Relaxed structures from a DFT study of Ir on Si's site at the 30° Shockley partial in Si (Fd-3m)

They can include metastable forms and reference structures, such as a clean host or a free molecule. Learned potentials proposed many of the starting structures, and made any amorphous part.

The defect in the perfect supercell (IrSi575, charge -1), relaxed in r2SCAN:
576
Lattice="20.0042 -18.8602 0 20.0042 18.8602 0 0 0 15.3993" pbc="T T T"
Si 22.224 -15.719 -0.001
Si 22.232 -13.36 -0.001
Si 24.456 -12.572 0.001
Si 17.787 -10.216 -0.001
Si 24.465 -10.213 0
Si 20.011 -9.431 0
Si 26.69 -9.427 -0.001
Si 13.337 -7.072 -0.001
Si 20.014 -7.073 -0.001
Si 8.887 -6.286 -0.001
Si 15.561 -6.288 0
Si 8.887 -3.929 -0.001
Si 15.56 -3.931 0.001
Si 11.111 -3.145 0
Si 17.784 -3.147 0.001
Si 11.112 -0.788 0.002
Si 17.783 -0.79 0.003
Si 6.663 -0.003 0
Si 13.335 -0.004 0.003
Si 20.006 -0.002 0.001
Si 6.666 2.354 0.001
Si 13.336 2.353 0.006
Si 20.004 2.355 0.003
Si 8.888 3.137 0.004
Si 15.561 3.134 0.007
Si 22.226 3.143 0
Si 8.892 5.492 0.005
Si 15.56 5.489 0.014
Si 22.225 5.501 0.002
Si 11.112 6.274 0.013
Si 17.78 6.282 0.008
Si 24.447 6.288 -0.001
Si 11.126 8.625 0.014
Si 17.777 8.64 0.009
Si 24.446 8.646 0
Si 19.999 9.428 0.005
Si 19.994 11.786 0.003
Si 26.667 11.79 -0.001
Si 15.51 12.53 -0.001
Si 22.217 12.572 0.001
Si 13.38 9.296 0.088
Si 18.89 -15.72 1.921
Si 18.895 -13.361 1.922
Si 25.564 -13.361 1.927
Si 14.448 -12.573 1.921
Si 21.119 -12.574 1.924
Si 14.45 -10.216 1.923
Si 21.124 -10.216 1.924
Si 27.793 -10.217 1.928
Si 10.001 -9.428 1.922
Si 16.674 -9.431 1.923
Si 23.349 -9.43 1.924
Si 10 -7.071 1.924
Si 16.675 -7.074 1.924
Si 23.36 -7.072 1.918
Si 30.019 -7.077 1.924
Si 12.224 -6.287 1.924
Si 18.899 -6.289 1.924
Si 25.589 -6.288 1.912
Si 32.248 -6.331 1.898
Si 32.224 -3.965 1.865
Si 5.549 -3.928 1.922
Si 12.224 -3.93 1.925
Si 18.897 -3.932 1.925
Si 25.57 -3.93 1.917
Si 34.438 -3.16 1.902
Si 7.774 -3.145 1.924
Si 14.447 -3.146 1.926
Si 21.119 -3.145 1.923
Si 27.792 -3.145 1.909
Si 1.102 -0.79 1.919
Si 7.775 -0.788 1.925
Si 14.447 -0.789 1.928
Si 21.117 -0.787 1.925
Si 27.787 -0.786 1.915
Si 34.444 -0.798 1.908
Si 3.326 -0.003 1.922
Si 9.999 -0.004 1.927
Si 16.671 -0.006 1.929
Si 23.34 0 1.921
Si 30.009 -0.001 1.903
Si 36.666 -0.008 1.915
Si 16.671 2.35 1.934
Si 3.332 2.355 1.924
Si 10 2.352 1.929
Si 23.337 2.358 1.924
Si 30.006 2.358 1.913
Si 36.671 2.352 1.918
Si 5.555 3.142 1.926
Si 12.224 3.134 1.934
Si 18.892 3.14 1.929
Si 25.56 3.146 1.92
Si 32.228 3.144 1.916
Si 12.227 5.488 1.938
Si 18.891 5.497 1.933
Si 25.559 5.503 1.923
Si 32.229 5.502 1.919
Si 7.782 6.285 1.929
Si 21.113 6.286 1.928
Si 27.781 6.292 1.921
Si 21.111 8.644 1.93
Si 27.781 8.649 1.923
Si 10.011 9.425 1.931
Si 16.673 9.417 1.942
Si 23.333 9.431 1.926
Si 16.654 11.778 1.925
Si 23.331 11.788 1.926
Si 18.878 12.565 1.928
Si 25.554 12.576 1.923
Si 18.872 14.923 1.911
Si 21.098 15.712 1.918
Si 14.466 6.226 1.969
Si 14.48 8.561 1.998
Si 20.002 -16.505 3.846
Si 22.225 -15.718 3.849
Si 15.56 -13.361 3.845
Si 22.229 -13.361 3.85
Si 17.783 -12.575 3.847
Si 11.114 -10.214 3.846
Si 17.787 -10.217 3.848
Si 13.338 -9.43 3.847
Si 20.011 -9.432 3.849
Si 13.338 -7.073 3.849
Si 20.015 -7.074 3.847
Si 26.682 -7.073 3.848
Si 8.886 -6.286 3.849
Si 15.562 -6.288 3.85
Si 22.241 -6.289 3.845
Si 28.905 -6.292 3.846
Si 8.887 -3.929 3.849
Si 22.233 -3.931 3.847
Si 28.899 -3.934 3.835
Si 35.551 -3.937 3.834
Si 31.126 -3.163 3.802
Si 4.435 -3.144 3.847
Si 24.455 -3.146 3.842
Si 4.44 -0.787 3.848
Si 24.453 -0.787 3.844
Si 31.117 -0.799 3.824
Si 37.779 -0.791 3.841
Si 6.663 -0.001 3.85
Si 26.675 0.001 3.84
Si 33.338 -0.006 3.834
Si 26.672 2.359 3.843
Si 33.339 2.353 3.839
Si 22.225 3.144 3.849
Si 28.895 3.147 3.837
Si 35.561 3.14 3.843
Si 28.893 5.505 3.843
Si 24.446 6.29 3.848
Si 31.117 6.289 3.844
Si 26.666 9.437 3.846
Si 26.665 11.793 3.849
Si 22.215 14.93 3.845
Si 17.77 15.711 3.841
Si 19.997 18.857 3.845
Si 24.452 -12.574 3.851
Si 24.457 -10.216 3.851
Si 26.68 -9.431 3.852
Si 15.56 -3.931 3.851
Si 11.111 -3.146 3.851
Si 17.784 -3.147 3.85
Si 11.111 -0.789 3.853
Si 17.783 -0.791 3.854
Si 13.335 -0.006 3.855
Si 20.005 -0.002 3.85
Si 13.337 2.35 3.86
Si 6.667 2.356 3.851
Si 20.003 2.355 3.854
Si 8.89 3.141 3.854
Si 15.567 3.115 3.873
Si 8.893 5.499 3.855
Si 15.571 5.463 3.888
Si 22.224 5.502 3.853
Si 11.116 6.283 3.86
Si 17.782 6.28 3.862
Si 11.116 8.641 3.861
Si 17.784 8.639 3.865
Si 24.445 8.647 3.85
Si 13.341 9.419 3.874
Si 20.004 9.428 3.859
Si 13.333 11.78 3.857
Si 19.995 11.786 3.854
Si 15.553 12.565 3.854
Si 22.217 12.572 3.851
Si 32.224 -3.933 5.745
Si 18.891 -15.718 5.771
Si 18.895 -13.36 5.772
Si 25.564 -13.359 5.777
Si 14.449 -12.573 5.77
Si 21.118 -12.574 5.774
Si 14.451 -10.216 5.772
Si 21.122 -10.216 5.775
Si 27.79 -10.215 5.78
Si 10.001 -9.427 5.771
Si 16.675 -9.431 5.773
Si 23.345 -9.43 5.776
Si 10.001 -7.071 5.773
Si 16.677 -7.074 5.774
Si 23.346 -7.072 5.774
Si 30.01 -7.071 5.779
Si 12.225 -6.287 5.774
Si 18.902 -6.29 5.773
Si 25.569 -6.287 5.773
Si 32.233 -6.292 5.79
Si 5.549 -3.928 5.773
Si 12.224 -3.93 5.775
Si 18.896 -3.933 5.774
Si 25.566 -3.93 5.768
Si 7.774 -3.143 5.774
Si 14.448 -3.147 5.777
Si 21.118 -3.146 5.772
Si 27.789 -3.145 5.762
Si 34.446 -3.148 5.762
Si 1.106 -0.787 5.771
Si 7.776 -0.786 5.775
Si 14.448 -0.791 5.78
Si 21.117 -0.789 5.774
Si 27.785 -0.786 5.764
Si 34.447 -0.789 5.763
Si 3.329 -0.001 5.773
Si 10 -0.001 5.777
Si 16.674 -0.013 5.785
Si 23.339 -0.001 5.769
Si 30.009 -0.002 5.75
Si 36.669 -0.003 5.767
Si 16.675 2.34 5.795
Si 3.333 2.357 5.774
Si 10.002 2.357 5.779
Si 23.337 2.357 5.772
Si 30.005 2.358 5.759
Si 36.673 2.356 5.769
Si 5.556 3.143 5.776
Si 12.225 3.141 5.783
Si 18.893 3.14 5.782
Si 25.559 3.147 5.767
Si 32.228 3.144 5.764
Si 12.225 5.499 5.787
Si 18.892 5.499 5.786
Si 25.558 5.505 5.771
Si 32.229 5.502 5.768
Si 7.783 6.287 5.78
Si 14.448 6.284 5.794
Si 21.114 6.287 5.78
Si 27.778 6.3 5.762
Si 14.443 8.645 5.806
Si 21.113 8.645 5.784
Si 27.779 8.654 5.768
Si 10.008 9.431 5.786
Si 16.666 9.429 5.787
Si 23.334 9.432 5.778
Si 16.66 11.786 5.786
Si 23.328 11.789 5.778
Si 18.883 12.571 5.78
Si 25.552 12.575 5.775
Si 18.883 14.929 5.769
Si 21.106 15.715 5.771
Si 20.004 -16.503 7.697
Si 22.226 -15.716 7.699
Si 15.561 -13.358 7.695
Si 22.231 -13.359 7.7
Si 17.784 -12.573 7.698
Si 24.454 -12.572 7.702
Si 11.114 -10.212 7.695
Si 17.787 -10.216 7.699
Si 24.458 -10.214 7.703
Si 13.338 -9.429 7.696
Si 20.011 -9.431 7.701
Si 26.681 -9.427 7.707
Si 13.339 -7.072 7.698
Si 20.014 -7.074 7.7
Si 26.682 -7.069 7.7
Si 8.888 -6.286 7.698
Si 15.563 -6.289 7.699
Si 22.237 -6.288 7.701
Si 28.904 -6.285 7.706
Si 8.887 -3.928 7.699
Si 15.561 -3.932 7.701
Si 22.23 -3.931 7.696
Si 28.896 -3.926 7.69
Si 35.553 -3.929 7.694
Si 17.786 -3.152 7.702
Si 4.438 -3.143 7.698
Si 11.111 -3.144 7.7
Si 24.451 -3.144 7.692
Si 31.119 -3.139 7.671
Si 4.441 -0.786 7.699
Si 11.112 -0.787 7.702
Si 17.786 -0.797 7.706
Si 24.449 -0.785 7.693
Si 31.113 -0.778 7.679
Si 37.781 -0.787 7.694
Si 6.665 0 7.7
Si 13.336 -0.002 7.704
Si 20.007 -0.004 7.7
Si 26.67 0.004 7.687
Si 33.338 0.002 7.687
Si 40.003 -0.001 7.696
Si 6.668 2.358 7.702
Si 13.336 2.355 7.708
Si 20.006 2.354 7.704
Si 26.67 2.363 7.69
Si 33.339 2.36 7.69
Si 8.891 3.145 7.704
Si 15.558 3.143 7.711
Si 22.228 3.142 7.699
Si 35.562 3.144 7.693
Si 28.886 3.168 7.672
Si 8.894 5.503 7.707
Si 15.554 5.504 7.722
Si 22.227 5.5 7.702
Si 28.889 5.519 7.683
Si 11.116 6.291 7.712
Si 17.777 6.288 7.71
Si 24.448 6.289 7.698
Si 31.117 6.291 7.692
Si 17.772 8.647 7.715
Si 24.448 8.646 7.701
Si 11.114 8.65 7.718
Si 13.335 9.439 7.733
Si 19.996 9.431 7.708
Si 26.67 9.434 7.697
Si 13.323 11.798 7.739
Si 19.986 11.789 7.712
Si 26.668 11.791 7.699
Si 15.547 12.573 7.712
Si 22.213 12.573 7.705
Si 22.218 14.931 7.698
Si 17.773 15.715 7.695
Si 18.893 -15.715 9.621
Si 18.897 -13.358 9.623
Si 25.567 -13.356 9.628
Si 14.449 -12.57 9.62
Si 21.121 -12.572 9.625
Si 14.451 -10.213 9.622
Si 21.126 -10.214 9.626
Si 27.797 -10.208 9.633
Si 10.002 -9.428 9.621
Si 16.675 -9.43 9.624
Si 23.35 -9.427 9.629
Si 10.001 -7.071 9.623
Si 16.676 -7.073 9.624
Si 23.356 -7.07 9.627
Si 30.015 -7.055 9.637
Si 12.225 -6.287 9.623
Si 18.9 -6.291 9.626
Si 25.582 -6.284 9.632
Si 5.551 -3.928 9.623
Si 12.224 -3.93 9.624
Si 18.898 -3.934 9.627
Si 25.562 -3.926 9.616
Si 32.216 -3.911 9.604
Si 7.775 -3.143 9.624
Si 14.448 -3.146 9.625
Si 21.12 -3.146 9.623
Si 27.78 -3.136 9.612
Si 34.443 -3.14 9.617
Si 1.106 -0.787 9.622
Si 7.777 -0.785 9.625
Si 14.448 -0.789 9.627
Si 21.119 -0.788 9.624
Si 27.78 -0.776 9.61
Si 34.447 -0.782 9.614
Si 3.329 0 9.623
Si 10 0 9.627
Si 16.672 -0.006 9.627
Si 23.34 -0.001 9.621
Si 36.67 0.002 9.618
Si 29.986 0.057 9.575
Si 3.334 2.358 9.624
Si 10.002 2.358 9.629
Si 16.671 2.351 9.631
Si 23.339 2.357 9.623
Si 29.993 2.399 9.592
Si 36.674 2.36 9.619
Si 5.557 3.146 9.626
Si 12.225 3.145 9.632
Si 18.893 3.141 9.628
Si 25.561 3.146 9.619
Si 32.227 3.152 9.613
Si 12.225 5.503 9.637
Si 18.891 5.499 9.632
Si 25.56 5.503 9.622
Si 32.23 5.507 9.617
Si 7.785 6.293 9.632
Si 14.443 6.3 9.647
Si 21.114 6.286 9.627
Si 27.782 6.292 9.618
Si 21.111 8.644 9.63
Si 27.782 8.648 9.622
Si 10.013 9.443 9.646
Si 16.656 9.434 9.642
Si 23.334 9.431 9.625
Si 23.332 11.789 9.626
Si 18.865 12.573 9.639
Si 25.555 12.575 9.624
Si 18.882 14.931 9.623
Si 21.106 15.715 9.622
Si 32.235 -6.271 9.691
Si 14.43 8.665 9.672
Si 16.632 11.792 9.653
Si 20.005 -16.501 11.547
Si 22.227 -15.714 11.549
Si 15.562 -13.354 11.545
Si 17.786 -12.571 11.548
Si 11.114 -10.213 11.546
Si 17.788 -10.214 11.549
Si 13.338 -9.429 11.547
Si 13.338 -7.072 11.549
Si 8.888 -6.286 11.548
Si 15.562 -6.288 11.549
Si 8.888 -3.929 11.549
Si 22.233 -3.929 11.548
Si 28.898 -3.912 11.53
Si 35.549 -3.925 11.547
Si 4.437 -3.143 11.548
Si 11.111 -3.145 11.549
Si 24.455 -3.143 11.545
Si 31.072 -3.015 11.456
Si 4.441 -0.786 11.548
Si 24.452 -0.785 11.545
Si 37.78 -0.786 11.545
Si 31.09 -0.692 11.492
Si 6.665 0 11.55
Si 20.006 -0.002 11.55
Si 26.673 0.004 11.541
Si 33.336 0.015 11.535
Si 40.003 0.001 11.546
Si 26.672 2.361 11.543
Si 33.342 2.368 11.539
Si 22.227 3.143 11.549
Si 28.893 3.152 11.538
Si 35.564 3.151 11.543
Si 28.893 5.508 11.544
Si 24.448 6.288 11.548
Si 31.117 6.29 11.544
Si 24.446 8.646 11.549
Si 26.669 9.433 11.547
Si 26.668 11.79 11.548
Si 22.217 12.573 11.55
Si 22.218 14.93 11.548
Si 17.767 15.717 11.545
Si 22.235 -13.356 11.55
Si 24.458 -12.567 11.553
Si 24.469 -10.208 11.554
Si 20.012 -9.43 11.55
Si 26.694 -9.418 11.56
Si 20.015 -7.073 11.55
Si 26.715 -7.059 11.557
Si 22.239 -6.287 11.55
Si 28.953 -6.272 11.587
Si 15.56 -3.931 11.55
Si 17.784 -3.147 11.55
Si 11.112 -0.788 11.551
Si 17.784 -0.79 11.552
Si 13.336 -0.003 11.552
Si 6.668 2.358 11.551
Si 13.336 2.354 11.555
Si 20.005 2.355 11.552
Si 8.891 3.146 11.554
Si 15.56 3.136 11.555
Si 8.897 5.504 11.556
Si 15.559 5.492 11.559
Si 22.226 5.501 11.551
Si 11.117 6.294 11.561
Si 17.779 6.285 11.556
Si 17.775 8.643 11.56
Si 11.124 8.651 11.574
Si 19.997 9.429 11.554
Si 13.325 9.486 11.605
Si 19.993 11.787 11.554
Si 15.504 12.579 11.587
Si 13.232 11.864 11.723
Si 32.139 -3.886 13.295
Si 34.398 -3.149 13.444
Si 18.892 -15.716 13.471
Si 18.897 -13.358 13.473
Si 25.573 -13.353 13.477
Si 14.449 -12.572 13.471
Si 21.12 -12.572 13.474
Si 14.45 -10.215 13.472
Si 21.125 -10.215 13.475
Si 27.821 -10.198 13.481
Si 10.001 -9.428 13.472
Si 16.674 -9.43 13.473
Si 23.349 -9.428 13.476
Si 30.048 -9.384 13.495
Si 10.001 -7.071 13.473
Si 16.675 -7.073 13.474
Si 23.356 -7.071 13.474
Si 30.203 -7.011 13.473
Si 12.225 -6.287 13.473
Si 18.899 -6.289 13.474
Si 25.582 -6.285 13.472
Si 5.551 -3.929 13.473
Si 12.224 -3.93 13.475
Si 18.897 -3.931 13.475
Si 25.57 -3.927 13.469
Si 7.774 -3.144 13.473
Si 14.448 -3.146 13.475
Si 21.119 -3.145 13.473
Si 27.791 -3.14 13.463
Si 1.105 -0.788 13.471
Si 7.776 -0.787 13.474
Si 14.448 -0.789 13.477
Si 21.118 -0.787 13.474
Si 27.785 -0.782 13.465
Si 34.441 -0.789 13.46
Si 3.328 0 13.473
Si 10 -0.002 13.476
Si 16.672 -0.006 13.477
Si 23.34 0 13.471
Si 30.003 0.015 13.458
Si 36.663 0.001 13.465
Si 3.335 2.359 13.473
Si 10.002 2.355 13.478
Si 16.671 2.351 13.48
Si 23.338 2.358 13.473
Si 30.002 2.368 13.467
Si 36.673 2.358 13.468
Si 5.558 3.147 13.476
Si 12.225 3.14 13.48
Si 18.893 3.141 13.477
Si 25.561 3.146 13.47
Si 32.228 3.147 13.466
Si 12.226 5.497 13.484
Si 18.891 5.498 13.48
Si 25.559 5.503 13.472
Si 32.229 5.504 13.469
Si 7.792 6.299 13.481
Si 14.452 6.275 13.484
Si 21.113 6.286 13.477
Si 27.782 6.292 13.47
Si 14.445 8.627 13.498
Si 21.111 8.644 13.478
Si 27.781 8.648 13.472
Si 16.662 9.425 13.485
Si 23.334 9.43 13.475
Si 16.656 11.784 13.485
Si 23.331 11.788 13.475
Si 18.878 12.568 13.478
Si 25.554 12.574 13.473
Si 18.878 14.926 13.469
Si 21.102 15.714 13.472
Ir 32.319 -6.155 13.642
Si 31.127 -3.156 15.328
Si 20 -16.508 15.395
Si 15.56 -13.359 15.395
Si 17.784 -12.573 15.397
Si 11.113 -10.214 15.397
Si 13.337 -9.429 15.397
Si 26.717 -7.069 15.384
Si 22.238 -6.287 15.397
Si 28.956 -6.285 15.374
Si 35.515 -3.963 15.366
Si 22.233 -3.93 15.397
Si 28.907 -3.928 15.386
Si 4.436 -3.144 15.397
Si 24.455 -3.144 15.393
Si 4.44 -0.787 15.397
Si 24.452 -0.786 15.395
Si 31.118 -0.793 15.376
Si 37.77 -0.801 15.388
Si 26.674 0.002 15.391
Si 33.336 0 15.384
Si 39.995 -0.008 15.394
Si 26.672 2.36 15.394
Si 33.338 2.357 15.39
Si 35.561 3.143 15.393
Si 28.892 3.152 15.392
Si 28.893 5.508 15.395
Si 31.117 6.29 15.394
Si 26.669 9.433 15.397
Si 13.319 11.59 15.39
Si 22.217 14.929 15.396
Si 17.741 15.696 15.384
